compound & space group & system & functional & remark & result & observed \\
\hline
TiZrSn2O6 & Amm2, #38 & - & PBE & - & ρ 5.390 g cm⁻³; mean NN distance 2.000 Å; lattice parameter a 3.934 Å; b-axis length 7.883 Å; c 9.387 Å; mean distance between the tin site and the 8 closest atoms 2.669 Å & - \\
SrCaHf2O6 & Fm-3m & - & SCAN & - & formation energy per atom -3.67 eV per atom & - \\
KF (potassium fluoride) & Fm-3m, #225 & - & PBE & - & ρ 2.430 g cm⁻³; mean NN distance 2.708 Å; lattice parameter a 5.415 Å; mean distance between the fluorine site and the 6 closest atoms 2.708 Å & density 2.526 g/cm³ (rock salt, X-ray density), a = 5.33 Å \\
GaIn5AsP2Sb3 & Pm, #6 & - & PBEsol+D3(BJ) & - & mean atomic volume 28.8 Å^3/atom & - \\
W3Mo2N5 & Cm & +1% biaxial strain in the (100) plane, other dimensions held & r2SCAN & doubtful & energy difference ΔE with respect to the unstrained lattice 5.188 meV/atom & - \\
Sn4ZnCdO10 & Amm2, #38 & - & MACE-MPA-0 (machine-learned potential) & - & VRH shear modulus G 44.29 GPa; VRH-averaged elastic modulus E 119.4 GPa; VRH Poisson's ratio 0.348; aggregate compressional wave velocity VP 5.633 km s⁻¹; transverse sound velocity vt of the polycrystalline aggregate 2.721 km s⁻¹; θD from the mean sound velocity 376.9 K & - \\
WSSe & P-3m1, #164 & uniaxial strain ∥ [11-20]: -1.5% & PBE+D3(BJ) & - & lattice parameter a 3.211 Å; c 12.50 Å; ρ 8.857 g cm⁻³; mean NN distance 2.445 Å; minimum distance from S to its nearest neighbors 2.405 Å; longest S bond length in the first coordination shell 2.416 Å & - \\
AuCsF2 & R-3m, #166 & - & LDA & doubtful: it relaxed to a cell whose proportions differ from the given one's by over 8% & hole conductivity effective mass (directional harmonic mean) 1.664 m₀ & - \\